Calculated properties

Q: What does r²SCAN give for a (0 1 0)-oriented Ba$_4$YPt$_3$O$_{12}$ surface [#12] (2 O termination above 2 O and Ba$_4$YPt$_3$O$_4$)?
A: The mean in-plane tensile surface stress is -0.3 N/m.

Task: estimate the r2SCAN+U result for a (1 0 0)-oriented Ba$_2$Ti$_6$O$_{13}$ surface [#12] (half a layer of O termination above Ba).
Answer: mean in-plane tensile surface stress 0.1 N/m